When an O atom (bonded to 2 In and 1 Ga at 1.91 to 2.13 Å) in amorphous InGaZnO4 with a low mass density of 5.53 g cm⁻³ (no defects, quench #6) is calculated with LAK on r2SCAN geometries (remark: such values missed their lab check; a learned potential made the glass), the C_Q(¹⁷O) is 4.50 MHz.